| crystal | space group | theory | remark | result |
|---|---|---|---|---|
| IrSnP | P21/c | DFT-r2SCAN | - | mean net atomic charge of Ir from Bader analysis -0.68 e; mean net atomic charge of Sn from Bader analysis 0.78 e; mean net atomic charge of P from Bader analysis -0.10 e |
| CuPd$_{6}$V$_{2}$ | Fmmm, #69 | DFT-r2SCAN | - | elastic tensor component C$_{44}$ 85.2 GPa; elastic tensor component C$_{55}$ 99.8 GPa; elastic tensor component C$_{66}$ 89.8 GPa |
| SnIn$_{2}$Ir$_{2}$RuY$_{3}$ | Amm2, #38 | DFT-r2SCAN | - | unscreened Drude ħω_p 2.78 eV; minimum unscreened plasma energy over polarizations 2.33 eV; lowest-energy plasmon 14.32 eV; negative of the ratio of the real to the imaginary part of the permittivity at 633 nm 0.07; solar-weighted absorptance of an optically thick sample 43 %; T$_{lum}$ (film thickness 10 nm) 30 % |
| La2CoSn4 | Amm2 | DFT-r2SCAN | - | electric field gradient V$_{zz}$ at Co 3.01 ×10²¹ V/m²; EFG asymmetry parameter η at the Co site 0.57; magnitude of e²qQ/h at the Co site 30.5 MHz; position of the highest-frequency peak in the cobalt NQR spectrum 6.33 MHz |
| BiEu$_{3}$O$_{7}$ | P$\bar{1}$, #2 | DFT-r2SCAN | - | energy separation between the spin-up and spin-down valence band maxima 1.14 eV; width of the fully spin-polarized energy window above the CBM 0.99 eV |
| La2Pd3ZnSn4 | P-4m2 | DFT-r2SCAN | - | Zn 3d electron count per atom (filled states) 9.9; Zn 3d-band center vs. E$_{F}$ (occupied states) -7.61 eV; Sn 5s electron count per atom (filled states) 1.4; Sn 5s-band center vs. E$_{F}$ (occupied states) -7.72 eV; Sn 5p electron count per atom (filled states) 2.9; Sn 5p-band center vs. E$_{F}$ (occupied states) -2.88 eV |
| ZrLa$_{2}$SrO$_{6}$ | R3, #146 | DFT-r2SCAN | - | mean net atomic charge of Sr from Bader analysis 1.58 e; mean net atomic charge of La from Bader analysis 2.12 e; mean net atomic charge of Zr from Bader analysis 2.62 e; mean net atomic charge of O from Bader analysis -1.41 e |
| Cs2Pd3US6 | Fmmm | r2SCAN+rVV10 | - | J$_{s}$ 0.074 T |
| SrLiIBr$_{2}$ | P2$_{1}$/m, #11 | r2SCAN+rVV10 | - | energy offset between the first and second valence bands 0.07 eV |
| Cr$_{5}$CsS$_{8}$ | C2/m, #12 | DFT-HSE06 | - | theoretical electronic band gap 2.1 eV |
| C$_{4}$H$_{6}$N$_{6}$O | Cc, #9 | DFT-HSE06 | - | theoretical min. direct gap 5.38 eV; bandgap calculated with spin–orbit coupling (SOC) 5.38 eV |
| Ca2Mg3Au9 | C222 | DFT-r2SCAN | - | Au 5d electron count per atom (filled states) 9.8; Au 5d-band center vs. E$_{F}$ (occupied states) -4.62 eV |
| NiTbBC | P4/nmm, #129 | DFT-r2SCAN | metallic, and in good metals electrons carry most of the heat | bulk-to-shear modulus ratio 1.82; v$_{l}$ 5.99 km/s; transverse elastic wave velocity v$_{t}$ 3.37 km/s; v$_{m}$ 3.75 km/s; characteristic Debye temperature Θ 486 K; κ$_{L}$,min 1.3 W/(m K) |
| Al$_{2}$Au$_{3}$Ba | Cmcm, #63 | DFT-r2SCAN | - | magnitude of e²qQ/h at the Al site 3.41 MHz; position of the highest-frequency peak in the aluminum NQR spectrum 0.951 MHz |
| PuPdBaSe$_{3}$ | Cmcm, #63 | DFT-HSE06 | - | theoretical electronic band gap 0.0 eV |
| CdHg$_{4}$Se$_{5}$ | I$\bar{4}$m2, #119 | r2SCAN+rVV10 | - | imaginary dielectric function ε$_{2}$ (interband only) at 0.5 eV 4.2; imaginary dielectric function ε$_{2}$ (interband only) at 0.75 eV 3.8; imaginary dielectric function ε$_{2}$ (interband only) at 1 eV 3.8; imaginary dielectric function ε$_{2}$ (interband only) at 1.25 eV 3.6; imaginary dielectric function ε$_{2}$ (interband only) at 1.5 eV 3.7; imaginary dielectric function ε$_{2}$ (interband only) at 2 eV 4.7 |